DFT results

[PBEsol] In2Al3P5 [R3m], -0.75% biaxial strain in the (10-10) plane: hole mass (harmonic mean over directions) = 0.311 m_e, energy relative to the unstrained cell = 1.196 meV/atom, mean in-plane stress, positive in tension = -1.128 GPa